{"formula": "IrPt2", "sg": "P4/nmm", "xc": "r²SCAN+rVV10", "formation energy per atom [eV per atom]": 0.0}
{"formula": "LuTe2", "sg": "C2/m", "case": "temperature: 300", "xc": "r²SCAN", "lattice thermal conductivity along the most conductive direction at room temperature (BTE, r2SCAN) [W m⁻¹ K⁻¹]": 4.49, "isotopically pure average lattice thermal conductivity at room temperature (r2SCAN, BTE) [W m⁻¹ K⁻¹]": 3.51, "four-phonon contribution to the total scattering rate of heat-carrying phonons at room temperature (BTE, r2SCAN) [%]": 9.9, "Λ at κ_cum/κ_L = 0.5 (r2SCAN phonon BTE, 300 K) [nm]": 31.0, "r2SCAN phonon thermal conductivity in the a direction at room temperature from Boltzmann transport theory [W m⁻¹ K⁻¹]": 1.54, "phonon thermal conductivity along b at room temperature from r²SCAN Boltzmann transport calculations [W m⁻¹ K⁻¹]": 4.42}
{"formula": "SnBi", "sg": "R3m", "xc": "HSE06", "V/N [Å³ per atom]": 38}
{"formula": "ZrNbC2", "sg": "P4/nmm", "case": "spin-orbit: if heavy", "xc": "isotropic Eliashberg theory in r²SCAN", "superconducting transition temperature from isotropic Eliashberg theory [K]": 16.1}
{"formula": "Ba2BiZnO6", "sg": "Fm-3m", "xc": "r²SCAN", "formation energy per atom [eV per atom]": -1.9}
{"formula": "ScAu3", "sg": "I4/mmm", "xc": "r²SCAN, from the Fermi surface", "average plasma frequency [eV]": 5.18}
{"formula": "NaBa3O2", "sg": "Pmmn", "xc": "r²SCAN", "bulk elastic modulus [GPa]": 10}
{"formula": "ordered Mg0.5Zn0.5Te", "sg": "Pna21", "case": "(110) surface", "xc": "r²SCAN", "ionisation energy [eV]": 5.9}